crystal & space group & system & functional & remark & result \\
\hline
cubic In2O3 & - & Fe_{i}, charge state +3, 5 unpaired electrons & r2SCAN meta-GGA & - & 2nd to 4th shortest Fe–In interatomic distance 2.72 angstrom; k_stretch(Fe–In) for the 2nd–4th closest In atoms to Fe 6.3 eV/Å² \\
intermediate in the aqueous cleavage of the Si-C bond of Si(OH)3-CH3 (a cluster model of a low-k organosilicate) by water & - & 3 further explicit waters, in pure water, associative path; at this point: adduct & B3LYP-D4/C-PCM & - & interatomic distance r(Si-C) for the bond to the departing group 1.888 angstrom \\
isolated neutral In–Cs diatomic system & - & lowest electronic state found, relative to the separated-atom limit & scalar-relativistic Hartree-Fock & not checked against measurements & interaction energy ΔE_int at 1.4 Å 66.98 eV; interaction energy ΔE_int at 1.5 Å 47.87 eV; interaction energy ΔE_int at 1.6 Å 34.59 eV; interaction energy ΔE_int at 1.8 Å 18.47 eV; interaction energy ΔE_int at 2 Å 10.09 eV; interaction energy ΔE_int at 2.2 Å 5.578 eV \\
surface-bound CH2CHCHCH2 on aluminum-terminated θ-CuAl2(001) & - & - & optB88-vdW//rev-vdW-DF2 & the same calculation in rev-vdW-DF2 missed its lab check on binding energies & harmonic-oscillator adsorption free energy at 10 Pa, 200 °C -0.51 eV; harmonic-oscillator adsorption free energy at 10 Pa, 300 °C -0.21 eV; harmonic-oscillator adsorption free energy at 10 Pa, 400 °C 0.08 eV \\
HBr* on Si-terminated Mo5Si3(110) & - & - & detailed balance with unit sticking on rev-vdW-DF2 & this method missed its lab check on binding energies & desorption rate constant at 200 °C, log10(k/s⁻¹) 11.2; desorption rate constant at 300 °C, log10(k/s⁻¹) 11.7; desorption rate constant at 400 °C, log10(k/s⁻¹) 12.1 \\
the gas-phase dissociative electron attachment e⁻ + Ir(hfac)(C2H4) → Ir(hfac)⁻ + C2H4 & - & hfac: hexafluoroacetylacetonato & ωB97M-V//ωB97X-D3(BJ) & not checked against measurements; spin-contaminated & thermochemical threshold E_th(0 K) 0.71 eV \\
Si(100)-(2×1), with one H on each dimer atom & - & reaction Si-H* + HfCl4 → Si-HfCl3* + HCl, 1.18 nm² cell & optB88-vdW//r²SCAN+rVV10 & not checked against measurements & E(adsorbed products) − E(separated reactants) 0.92 eV; reaction energy including product desorption, relative to the separated reactants 1.30 eV; energy cost of desorbing the volatile by-product 0.39 eV \\
isolated neutral P–Pb diatomic system & - & lowest of the calculated electronic states & scalar-relativistic r²SCAN & - & HOMO level at 2.2 Å separation -5.65 eV \\
amorphous In-Ga-O with In:Ga = 2:1 & - & O atom (bonded to 1 In and 2 Ga; 3.28 Å from the defect) at an O vacancy (charge 0; the missing O was bonded to 2 In and 1 Ga; nearest metals In at 1.5 Å, In at 1.8 Å, Ga at 1.9 Å, Ga at 3.5 Å and In at 3.6 Å) & r2SCAN meta-GGA & such values missed their lab check; a learned potential made the glass & electric quadrupole coupling constant C_Q of the O-17 nucleus 5.51 MHz; asymmetry parameter η of the electric field gradient tensor 0.06 \\
gas-phase dissociative electron attachment e⁻ + AcOnBu → CH3CH2CH2CHOC(O)CH3⁻ + H & - & parent molecule: butyl acetate & B2GP-PLYP-D3(BJ)//ωB97X-D3(BJ) & not checked against measurements & thermochemical threshold E_th(0 K) 3.61 eV \\
non-crystalline InGaZnO4 carrying 6.9 OH per nm² of surface & - & C atom (in C4H10Al; bonded to 2 H, C and Al; C-C 1.54 Å, C-Al 2.01 Å) of reacted AlEt3 (split into C4H10Al (on O) and C2H5 (on Ga)), surface coverage 0.86 nm⁻² & r²SCAN ΔSCF on r²SCAN+rVV10 geometries & its lab check passed, but had no case like this; one small patch, and a learned potential made the glass; the surface is metastable, as it has a lower form; other products may be lower & C 1s XPS peak position on a binding-energy scale zeroed at the adsorbate-free surface's vacuum level and calibrated with one measured line 288.38 eV \\
RhSi & Pnma & (201) surface, outer planes as cut: RhSi/RhSi/Rh/Si at depths of 0.0/1.0/1.3/1.6 Å, axes: 5.6 × 3.1 × 6.4 Å & r²SCAN+rVV10//rev-vdW-DF2 & not checked against measurements & work function 4.8 eV \\
Na interstitial in a-Ta50Si20N30 & - & relaxed from the largest voids, site-averaged & r2SCAN meta-GGA & a learned potential made the glass & Bader charge of Na at rest 0.79 e; Bader volume of Na at its equilibrium site 7.0 Å³; local magnetic moment of Na in the relaxed position 0.0 Bohr magnetons; first-neighbour distance of the Na atom at its local energy minimum 2.27 angstrom \\
elementary step Al(CH3)2ClF* + * → Al(CH3)ClF* + CH3* on Al-terminated RuAl(100) & - & - & rev-vdW-DF2 & this method puts whole depositions too far uphill & ΔE_rxn (species adsorbed separately) -0.11 eV \\
amorphous In-Ga oxide (In:Ga = 1:2) & - & Ga atom (bonded to 5 O at 1.89 to 2.01 Å), defect-free, quenched sample 2 & r2SCAN meta-GGA & such values missed their lab check; a learned potential made the glass; the sign means little, as η is near 1 & C_Q (e²qQ/h) of ⁷¹Ga -14.2 MHz; asymmetry parameter η of the electric field gradient tensor 0.97 \\
bare Co(0001) & - & surface Co atom (bonded to 2 H and 9 Co; 0.1 Å above the adsorbate-free surface's top heavy atom) beside reacted Si2H6 (split into H4Si2 (on Co) and 2 × H (on Co)), coverage 1.19 per nm² & r²SCAN+rVV10 & other products may be lower & minimum Co–H bond length 1.76 angstrom; largest bond length d(Co–H) 1.77 angstrom; lower end of the Co–Co bond-length range 2.44 angstrom; longest Co-Co bond distance 2.47 angstrom \\